Simulation summary

AgGaO₂ in P3m1 by PBE -> average DOS within approximately ±0.4 eV of the Fermi level 0.162 states/eV per atom
AgCoCuNiSn₄ in P2/m, (1,1) superlattice by PBE -> volume per atom 19.8 Å³ per atom
cubic AlLaO₃ in Pm3̄m by r2SCAN -> calculated E_gap 4.03 eV; vs experiment: AlLaO3 (perovskite): band gap = 5.6 eV (d-state bandgap)
Al₂LaO₆Y in R3̄, (2,2) superlattice by PBEsol -> E_f -3.41 eV per atom
Nb₂Re₄TaTi in P2/m, (1,1) superlattice by LAK -> volume per atom 16.4 Å³ per atom
HgS₂Se₂SiZn in C2, (1,1) superlattice by PBEsol -> hole eff. mass (directional harmonic avg.) 0.362 m_e
ordered Hg₀.₅Zn₀.₅Se₀.₂₅S₀.₂₅Te₀.₅ in P3m1, (1,1) superlattice by Stillinger-Weber (force field) -> volume per atom 27.4 Å³ per atom
BiSbSe₂Te, freestanding sheet by PBE+D3(BJ) -> ionization potential 5.56 eV
Ag₂La in P6/mmm by PBEsol -> volume per atom 23.3 Å³ per atom
ordered Sr₀.₅Ca₀.₅CoO₂ in P4/mmm, (2,2) superlattice by rigid-ion Morse (force field) (remark: doubtful: it relaxed to a cell whose proportions differ from the given one's by over 8%) -> volume per atom 13.1 Å³ per atom
Ni₃Sn in Pmmn by LDA (VWN) -> average DOS within approximately ±0.4 eV of the Fermi level 0.774 states/eV per atom
SnSeTe, sheet, two layers, turned 180°, Te over Se by PBE+D3(BJ) -> average DOS within approximately ±0.2 eV of the Fermi level 0.393 states/eV per atom, bilayer E_bind per unit area 0.221 J/m^2
GeNiPdSi in Pm, (1,1) superlattice by r2SCAN -> average DOS within approximately ±0.4 eV of the Fermi level 0.304 states/eV per atom
Ge₂TaY in Pmc2₁ by r2SCAN -> average DOS within approximately ±0.4 eV of the Fermi level 0.342 states/eV per atom
α-Br₃CsSn by PBE+D3(BJ) -> average electron effective mass 0.10 m_e
ordered GaAs₀.₅P₀.₅ in P4̄m2, (3,3) superlattice by r2SCAN -> volume per atom 21.5 Å³ per atom